NaMoO3 (Pm-3m, #221) was studied in r2SCAN, where its minimum directional plasma frequency equals 5.21 eV, its ωp (maximum over directions) equals 5.21 eV, its root mean square Fermi velocity equals 7.60 10⁵ m/s, its ρ0λ equals 13.7 10⁻¹⁶ Ω m², its product of bulk resistivity and mean free path along the most favourable axis equals 13.7 10⁻¹⁶ Ω m² and its (ρλ)_max (worst axis) equals 13.7 10⁻¹⁶ Ω m². cubic perovskite SrNbO3 (Pm-3m, #221) was studied in r2SCAN, where its minimum directional plasma frequency equals 4.83 eV, its ωp (maximum over directions) equals 4.83 eV, its root mean square Fermi velocity equals 7.00 10⁵ m/s, its ρ0λ equals 14.7 10⁻¹⁶ Ω m², its product of bulk resistivity and mean free path along the most favourable axis equals 14.7 10⁻¹⁶ Ω m² and its (ρλ)_max (worst axis) equals 14.7 10⁻¹⁶ Ω m².